Computed values

| formula | system | functional | remark | result |
|---|---|---|---|---|
| a Si dangling bond (backed by three Si) near the interface of HfSiO4 on Si(001) | 0.5 Å into the Si from interface 2, the lower (001) face of Si against HfSiO4, total charge 0, reaction: Si-H + H2O → Si-OH + H2 | RPBE | one path at one site in one model; not checked against measurements | E$_{rel}$ of the initial state (ref. charge-neutral passivated site alone and free H$_2$O) 0.56 eV; saddle-point energy measured from the neutral passivated site and a gas-phase H$_2$O molecule at infinite separation 1.72 eV; FS energy vs. lone neutral passivated center and H$_2$O(g) 0.04 eV |
| Ge•(Si₂Ge) dangling bond near the relaxed Si$_{0.25}$Ge$_{0.75}$(001)/SiO$_2$ boundary | 0.9 Å into the Si0.25Ge0.75 from interface 1, total charge 0, reaction: Ge-H + H2O → Ge-OH + H2 | RPBE | one path at one site in one model; an end point may not be fully relaxed; the reactants have a lower arrangement; not checked against measurements | E$_{rel}$ of the initial state (ref. charge-neutral passivated site alone and free H$_2$O) 0.37 eV |